Computed values

## Ga2InP2As (Imm2)
PBE0+SOC results
calculated E_gap: 2.09 eV

## intermetallic NiPtSn2 (P-3m1)
PBEsol results
remark: without LO-TO splitting
maximum zone-center phonon frequency (no LO-TO splitting): 242 cm⁻¹

## TaSi7C2Ge6 (Imm2)
PBEsol results
calculated E_gap: 0.00 eV

## intermetallic FeRu3Ga12 (Amm2), (001) in-plane biaxial strain of +3.6%, no out-of-plane cell relaxation
evGW0@r2SCAN results
calculated direct band gap: 0.456 eV

## sodium erbium oxide NaErO2 (I4_1/amd)
r2SCAN+SOC results
calculated E_gap: 1.96 eV

## Ga3InAs3N (Pm)
PET-OMAD-S (machine-learned potential) results
formation enthalpy: -0.22 eV/atom

## Li2BaSnO4 (I-42m)
HSE06+BSE results
index of refraction n at a wavelength of 589 nm accounting for electron-hole attraction: 2.012

## TiAg5 (P-62m)
r2SCAN+SOC results
average DOS within approximately ±0.2 eV of the Fermi level: 0.760 states/eV per atom